First-principles data

formula; symmetry; method; result
RbNaTlF3; P21/m; r2SCAN; "average QTAIM charge of Rb 0.89 e; average QTAIM charge of Na 0.89 e; average QTAIM charge of Tl 0.78 e; average QTAIM charge of F -0.85 e"
P3N3Br3F3; Cmc21; r²SCAN+rVV10; "average QTAIM charge of P 3.28 e; average QTAIM charge of N -2.13 e; average QTAIM charge of Br -0.32 e; average QTAIM charge of F -0.83 e"
MnNiGe; P-62m; r2SCAN; "average QTAIM charge of Mn 0.78 e; average QTAIM charge of Ni -0.30 e; average QTAIM charge of Ge -0.48 e"
InTe2Se; P21/m; r²SCAN+rVV10; "average QTAIM charge of In 0.98 e; average QTAIM charge of Te -0.09 e; average QTAIM charge of Se -0.81 e"
BaRhIn₃Sn; Pmma, No. 51; r2SCAN; "average QTAIM charge of Ba 1.21 e; average QTAIM charge of Rh -0.99 e; average QTAIM charge of In 0.02 e; average QTAIM charge of Sn -0.28 e"
C₆H₉ClCuN₂O₄; P1̄, No. 2; r²SCAN+rVV10; "average QTAIM charge of N -1.29 e; average QTAIM charge of H 0.34 e; average QTAIM charge of Cu 1.15 e; average QTAIM charge of C 0.66 e; average QTAIM charge of O -1.24 e; average QTAIM charge of Cl -0.63 e"
LaAuSi; P63/mmc; r2SCAN; "average QTAIM charge of La 1.66 e; average QTAIM charge of Au -1.28 e; average QTAIM charge of Si -0.38 e"
Ba₃ScAl₂O₈; C2/m, No. 12; r2SCAN; "average QTAIM charge of Ba 1.58 e; average QTAIM charge of Sc 2.12 e; average QTAIM charge of Al 2.54 e; average QTAIM charge of O -1.49 e"
Ga₃Sn₂; R3̄m, No. 166; r2SCAN; "average QTAIM charge of Ga -0.04 e; average QTAIM charge of Sn 0.06 e"
YMoON₂; P1, No. 1; r2SCAN; "average QTAIM charge of Y 2.15 e; average QTAIM charge of Mo 2.19 e; average QTAIM charge of O -1.35 e; average QTAIM charge of N -1.49 e"
CaEu₂I₆; P3̄1m, No. 162; r²SCAN+rVV10; "average QTAIM charge of Ca 1.54 e; average QTAIM charge of Eu 1.47 e; average QTAIM charge of I -0.75 e"
BaSrSiO4; P21/m; r2SCAN; "average QTAIM charge of Ba 1.63 e; average QTAIM charge of Sr 1.61 e; average QTAIM charge of Si 3.28 e; average QTAIM charge of O -1.63 e"
Sc₂ZrFeCu₂Al₃; Amm2, No. 38; r2SCAN; "average QTAIM charge of Sc 1.52 e; average QTAIM charge of Zr 1.36 e; average QTAIM charge of Fe -2.57 e; average QTAIM charge of Cu -2.05 e; average QTAIM charge of Al 0.76 e"
Ca₂Ag₂Zn₁₅; R3̄m, No. 166; r2SCAN; "average QTAIM charge of Ca 1.37 e; average QTAIM charge of Ag -0.35 e; average QTAIM charge of Zn -0.14 e"
LaCrO4Br; C2/m; r2SCAN; "average QTAIM charge of La 2.24 e; average QTAIM charge of Cr 2.22 e; average QTAIM charge of Br -0.66 e; average QTAIM charge of O -0.95 e"
Sr₄InGe₃; Pmm2, No. 25; r2SCAN; "average QTAIM charge of Sr 1.32 e; average QTAIM charge of In -1.10 e; average QTAIM charge of Ge -1.40 e"